H_O in low-density a-InGaZnO₄ (4.75 g/cm³) was studied in HISS (remark: a learned potential made the glass; not checked against measurements; leaves out levels buried in the valence band; some of its traps are shallow in r2SCAN, and may ionise in a larger cell), where its standard deviation across sites of the occupied Kohn–Sham defect state energy, in the -1 charge state equals 0.49 eV.

an O vacancy in amorphous In2O3 was studied in r²SCAN (remark: a learned potential made the glass; probably too shallow; leaves out levels buried in the valence band; some of its traps are shallow in r2SCAN, and may ionise in a larger cell), where its standard deviation across sites of the occupied Kohn–Sham defect state energy, in the 0 charge state equals 0.24 eV.

hydrogen interstitial (H_i) in a-In-Ga-Zn-O with In:Ga:Zn = 3:1:1 was studied in HSE06 (relaxed in HSE06) (remark: a learned potential made the glass; not checked against measurements; leaves out levels buried in the valence band; some of its traps are shallow in r2SCAN, and may ionise in a larger cell), where its standard deviation over sites of the filled Kohn-Sham defect level (charge -1, as a hydroxyl beside two trapped electrons) equals 0.28 eV.

Within r²SCAN, hydrogen interstitial (H_i) in amorphous Ga₂O₃ (remark: a learned potential made the glass; not checked against measurements; leaves out levels buried in the valence band; some of its traps are shallow in r2SCAN, and may ionise in a larger cell) is found to have a standard deviation over sites of the filled Kohn-Sham defect level (charge -1, as a hydroxyl beside two trapped electrons) of 0.43 eV.

Within HISS, an O vacancy holding one H in amorphous In-Ga-Zn oxide (In:Ga:Zn = 5:1:6) (remark: a learned potential made the glass; not checked against measurements; leaves out levels buried in the valence band; some of its traps are shallow in r2SCAN, and may ionise in a larger cell) is found to have a standard deviation across sites of the occupied Kohn–Sham defect state energy, in the -1 charge state of 0.35 eV.

hydrogen interstitial (H_i) in a-In-Ga-Zn-O with In:Ga:Zn = 2:2:1 was studied in DD-PBE0 (remark: a learned potential made the glass; not checked against measurements; leaves out levels buried in the valence band; some of its traps are shallow in r2SCAN, and may ionise in a larger cell), where its standard deviation over sites of the filled Kohn-Sham defect level (charge -1, as a hydroxyl beside two trapped electrons) equals 0.32 eV.

a single H substituting for one O in amorphous In–Ga oxide of composition In:Ga = 1:1 was studied in HSE06 (remark: a learned potential made the glass; not checked against measurements; leaves out levels buried in the valence band; some of its traps are shallow in r2SCAN, and may ionise in a larger cell), where its standard deviation across sites of the occupied Kohn–Sham defect state energy, in the -1 charge state equals 0.47 eV.

interstitial H in amorphous In-Zn-O with an In/Zn atomic ratio of 1/2 was studied in r²SCAN (remark: a learned potential made the glass; not checked against measurements; leaves out levels buried in the valence band; some of its traps are shallow in r2SCAN, and may ionise in a larger cell), where its standard deviation over sites of the filled Kohn-Sham defect level (charge -1, as a hydroxyl beside two trapped electrons) equals 0.32 eV.

oxygen vacancy (V_O) in amorphous indium zinc oxide with In:Zn = 1:5 was studied in HSE06 (remark: a learned potential made the glass; probably too shallow; leaves out levels buried in the valence band; some of its traps are shallow in r2SCAN, and may ionise in a larger cell), where its standard deviation across sites of the occupied Kohn–Sham defect state energy, in the 0 charge state equals 0.38 eV.

Within HISS, missing oxygen atom in amorphous In-Ga-Zn oxide with In, Ga and Zn in the atomic ratio 2:1:1 (remark: a learned potential made the glass; leaves out levels buried in the valence band; some of its traps are shallow in r2SCAN, and may ionise in a larger cell) is found to have a standard deviation across sites of the occupied Kohn–Sham defect state energy, in the 0 charge state of 0.43 eV.

Within HSE06 (relaxed in HSE06), interstitial H in amorphous In-Ga-O with an In/Ga atomic ratio of 2/1 (remark: a learned potential made the glass; not checked against measurements; leaves out levels buried in the valence band; some of its traps are shallow in r2SCAN, and may ionise in a larger cell) is found to have a standard deviation over sites of the filled Kohn-Sham defect level (charge -1, as a hydroxyl beside two trapped electrons) of 0.33 eV.

Within HSE06, oxygen vacancy (V_O) in amorphous gallium zinc oxide with Ga:Zn = 5:1 (remark: a learned potential made the glass; probably too shallow; leaves out levels buried in the valence band) is found to have a standard deviation across sites of the occupied Kohn–Sham defect state energy, in the 0 charge state of 0.33 eV.

an O vacancy in amorphous Ga-Zn oxide (Ga:Zn = 1:1) was studied in HSE06 (relaxed in HSE06) (remark: a learned potential made the glass; probably too shallow; leaves out levels buried in the valence band), where its standard deviation across sites of the occupied Kohn–Sham defect state energy, in the 0 charge state equals 0.33 eV.

Within HSE06, hydrogen-occupied oxygen vacancy (one H) in a-In-Ga-Zn-O, metal atomic ratio In:Ga:Zn = 1:3:2 (remark: a learned potential made the glass; not checked against measurements; leaves out levels buried in the valence band; some of its traps are shallow in r2SCAN, and may ionise in a larger cell) is found to have a standard deviation across sites of the occupied Kohn–Sham defect state energy, in the -1 charge state of 0.47 eV.

a single H substituting for one O in amorphous In–Zn oxide of composition In:Zn = 1:3 was studied in HISS (remark: a learned potential made the glass; not checked against measurements; leaves out levels buried in the valence band; some of its traps are shallow in r2SCAN, and may ionise in a larger cell), where its standard deviation across sites of the occupied Kohn–Sham defect state energy, in the -1 charge state equals 0.32 eV.

Within HISS, an O vacancy holding one H in amorphous In-Ga-Zn oxide (In:Ga:Zn = 1:4:1) (remark: a learned potential made the glass; not checked against measurements; leaves out levels buried in the valence band; some of its traps are shallow in r2SCAN, and may ionise in a larger cell) is found to have a standard deviation across sites of the occupied Kohn–Sham defect state energy, in the -1 charge state of 0.59 eV.

Within DD-PBE0, an O vacancy in amorphous In-Zn oxide (In:Zn = 5:1) (remark: a learned potential made the glass; may be too deep; leaves out levels buried in the valence band; some of its traps are shallow in r2SCAN, and may ionise in a larger cell) is found to have a standard deviation across sites of the occupied Kohn–Sham defect state energy, in the 0 charge state of 0.38 eV.

Within r²SCAN, interstitial H in amorphous In-Ga oxide (In:Ga = 3:1) (remark: a learned potential made the glass; not checked against measurements; leaves out levels buried in the valence band; some of its traps are shallow in r2SCAN, and may ionise in a larger cell) is found to have a standard deviation over sites of the filled Kohn-Sham defect level (charge -1, as a hydroxyl beside two trapped electrons) of 0.29 eV.

Within HSE06, interstitial H in amorphous Ga-Zn-O with an Ga/Zn atomic ratio of 1/2 (remark: a learned potential made the glass; not checked against measurements; leaves out levels buried in the valence band; some of its traps are shallow in r2SCAN, and may ionise in a larger cell) is found to have a standard deviation over sites of the filled Kohn-Sham defect level (charge -1, as a hydroxyl beside two trapped electrons) of 0.44 eV.

Within DD-PBE0, hydrogen-occupied oxygen vacancy (one H) in a-In-Ga-Zn-O, metal atomic ratio In:Ga:Zn = 1:1:4 (remark: a learned potential made the glass; not checked against measurements; leaves out levels buried in the valence band; some of its traps are shallow in r2SCAN, and may ionise in a larger cell) is found to have a standard deviation across sites of the occupied Kohn–Sham defect state energy, in the -1 charge state of 0.45 eV.

hydrogen-occupied oxygen vacancy (one H) in a-In-Ga-Zn-O, metal atomic ratio In:Ga:Zn = 4:1:1 was studied in HISS (remark: a learned potential made the glass; not checked against measurements; leaves out levels buried in the valence band; some of its traps are shallow in r2SCAN, and may ionise in a larger cell), where its standard deviation across sites of the occupied Kohn–Sham defect state energy, in the -1 charge state equals 0.43 eV.

hydrogen interstitial (H_i) in a-In-Ga-Zn-O with In:Ga:Zn = 3:1:2 was studied in HSE06 (relaxed in HSE06) (remark: a learned potential made the glass; not checked against measurements; leaves out levels buried in the valence band; some of its traps are shallow in r2SCAN, and may ionise in a larger cell), where its standard deviation over sites of the filled Kohn-Sham defect level (charge -1, as a hydroxyl beside two trapped electrons) equals 0.29 eV.

interstitial H in amorphous Ga-Zn-O with an Ga/Zn atomic ratio of 2/1 was studied in HSE06 (remark: a learned potential made the glass; not checked against measurements; leaves out levels buried in the valence band; some of its traps are shallow in r2SCAN, and may ionise in a larger cell), where its standard deviation over sites of the filled Kohn-Sham defect level (charge -1, as a hydroxyl beside two trapped electrons) equals 0.46 eV.

Within HSE06, hydrogen interstitial (H_i) in a-In-Ga-Zn-O with In:Ga:Zn = 1:2:1 (remark: a learned potential made the glass; not checked against measurements; leaves out levels buried in the valence band; some of its traps are shallow in r2SCAN, and may ionise in a larger cell) is found to have a standard deviation over sites of the filled Kohn-Sham defect level (charge -1, as a hydroxyl beside two trapped electrons) of 0.52 eV.

Within HSE06, hydrogen interstitial (H_i) in a-In-Ga-Zn-O with In:Ga:Zn = 2:1:3 (remark: a learned potential made the glass; not checked against measurements; leaves out levels buried in the valence band; some of its traps are shallow in r2SCAN, and may ionise in a larger cell) is found to have a standard deviation over sites of the filled Kohn-Sham defect level (charge -1, as a hydroxyl beside two trapped electrons) of 0.46 eV.

oxygen vacancy (V_O) in amorphous gallium zinc oxide with Ga:Zn = 1:5 was studied in DD-PBE0 (remark: a learned potential made the glass; may be too deep; leaves out levels buried in the valence band), where its standard deviation across sites of the occupied Kohn–Sham defect state energy, in the 0 charge state equals 0.40 eV.

Within r²SCAN, hydrogen interstitial (H_i) in a-In-Ga-Zn-O with In:Ga:Zn = 2:1:2 (remark: a learned potential made the glass; not checked against measurements; leaves out levels buried in the valence band; some of its traps are shallow in r2SCAN, and may ionise in a larger cell) is found to have a standard deviation over sites of the filled Kohn-Sham defect level (charge -1, as a hydroxyl beside two trapped electrons) of 0.31 eV.